First-principles data

nickel monoaluminide (NiAl) (Pm-3m, No. 221), P randomly substituted for Al, concentration 12% on the aluminum sublattice, 6.1 per 100 sites overall by GGA-PBEsol -> typical P–P NN distance 3.71 Å, typical nearest-neighbor distance from P to Al 2.81 Å, typical nearest-neighbor distance from P to Ni 2.29 Å, typical Al–Al NN distance 2.79 Å, typical nearest-neighbor distance from Al to Ni 2.45 Å, typical Ni–Ni NN distance 2.71 Å